## double perovskite Ba2NiMoO6, neutral missing Ni atom (VNi), Ni-rich
r2SCAN+U results
change in total magnetic moment: 0.0 Bohr magnetons

## Y2OS2 (P21/c), missing O atom (VO)
r2SCAN with HSE06 band edges results
remark: further charges may be stable
E(2+/+) - E_VBM: 1.79 eV
E_CBM - E(2+/+): 1.79 eV
E(+/0) - E_VBM: 2.64 eV
donor ionization energy (+/0): 0.94 eV

## GeSi2O6 (C2/c), Sb on Ge's site
r2SCAN with HSE06 band edges results
zero-phonon line energy E_ZPL for capture of a hole by the defect with charge 0: 3.34 eV
reorganisation energy λ for hole capture by a centre of charge 0: 1.58 eV
mean phonon energy E_ph for capture of a hole by the 0 charge state: 72 meV
lower bound on the Huang–Rhys factor S for hole capture in charge state 0: 21.8
classical hole capture barrier (q = 0): 0.49 eV
PL peak position for radiative hole capture by the 0 charge state: 1.76 eV

## Zn2P2S6 (zinc phosphorus trisulfide) (C2/m), (010) facet, terminated by ZnS2 over P2S2, from the bulk band edges
HSE06 results
IP: 6.45 eV

## (10-11) Mg2Ga surface (P-62c), terminated by Mg over Mg and Ga
r²SCAN results
vacuum work function: 3.66 eV

## cotunnite-type PbBr2 (Pnma), (100) surface, ending in Br over Br and Pb, from the bulk band edges
HSE06 results
IP: 7.72 eV

## (10-17) Ba6SnNb4O18 surface (R-3m), terminated by a half layer of O over NbO2, 2 O and Nb, from the bulk band edges
r²SCAN results
electron affinity χ: 1.90 eV

## (100) Cu2GaF6 surface (Pnnm), terminated by 2 F over F
r²SCAN results
E_surf: 0.27 J/m²

## monoclinic Ag4K2S3 (C2/m, No. 12), Tb-for-Ag substitution, site 4i at 0.48 0 0.87
r2SCAN with HSE06 band edges results
remark: further charges may be stable; 4f levels left out
E(2+/+) - E_VBM: 0.79 eV
E_CBM - E(2+/+): 0.09 eV
E(+/0) - E_VBM: 0.86 eV
donor ionization energy (+/0): 0.02 eV

## Ba3In4O9 (R32), (01-12) surface, ending in half a plane of BaO over O
r²SCAN results
occupied surface-state energy relative to the VBM: 0.18 eV
azimuthally averaged tensile surface stress: 1.1 N/m

## CsSmSiS4 (P212121), Cs on Sm's site
r2SCAN+rVV10 with HSE06 band edges results
remark: 4f levels left out
E(−/2−) - E_VBM: 1.57 eV
E_CBM - E(−/2−): 2.25 eV

## m-zirconia, Y–H complex (Y_Zr–H_i)
HSE06 results
binding energy E_b (> 0 is attractive) for E_F at midgap: 0.34 eV
binding energy E_b (> 0 is attractive) for E_F at the CBM: -0.10 eV
binding energy E_b (> 0 is attractive) for neutral pair from neutral constituents: 4.87 eV

## Ag2AlBSe4 (I-4), (101) surface, ending in Ag over Se and, on the other side, ending in Se over B
r²SCAN results
avg. surface energy γ_s: 0.29 J/m²
mean tensile surface stress averaged over in-plane directions: 0.3 N/m

## O1-nickel dioxide (P-3m1), F-on-O substitution (FO)
r2SCAN+rVV10 with HSE06 band edges results
remark: further charges may be stable
number of unpaired electrons in the +1 charge state: 0.00
number of unpaired electrons in the 0 charge state: 1

## monoclinic CuNdS2 (P21/c, No. 14), antisite Nd on the Cu sublattice, in the growth that favours it most
r2SCAN with HSE06 band edges results
defect formation energy E^f for a mid-gap Fermi level: 3.31 eV

## Ba3Al2Si2 (Immm), neutral missing Si atom (VSi), Si-rich
r²SCAN results
defect formation enthalpy ΔH_f: 2.30 eV

## HfAl4C4 (P-3m1), neutral missing C atom (VC), site 2d at 1/3 2/3 0.63, C-rich
r²SCAN results
unrelaxed formation energy E_f: 1.88 eV

## (10-1) YRuO4 surface (P21/c), terminated by Y over RuO
r²SCAN results
site-projected magnetic moment of the outermost Ru atoms: 0.41 Bohr magnetons

## (100) TlCuSe surface (P4/nmm), terminated by a half layer of TlCuSe over TlCuSe
r2SCAN+rVV10 results
E_surf: 0.35 J/m²

## Ge4Se9 (Pca21), Br-on-Se substitution (BrSe), site 4a at 0.15 0.34 0.48, in the growth that favours it most
r2SCAN+rVV10 with HSE06 band edges results
defect formation energy E^f for a mid-gap Fermi level: 1.58 eV

## Ca2RuO4 (dicalcium ruthenate) (Pbca), (001) facet, terminated by O over Ca
r²SCAN results
azimuthally averaged tensile surface stress: 0.7 N/m

## Ru0.733Sc0.267Al (Pm-3m), random alloy
r²SCAN results
average first-neighbour Ru–Al interatomic distance: 2.63 Å
average first-neighbour Sc–Al interatomic distance: 2.81 Å

## MoTe2 (molybdenum ditelluride) (P-6m2), (0001) facet, terminated by Te over Mo, from the bulk band edges
r2SCAN+rVV10 results
IP: 5.05 eV
lab value: MoTe2 (P63/mmc): ionisation energy = 4.9 eV ((0001) face, photoemission)

## AgMg2InS4 (I-42m), Ce on Ag's site, in the growth that favours it most
r2SCAN with HSE06 band edges results
remark: further charges may be stable
defect formation energy E^f for a mid-gap Fermi level: 2.26 eV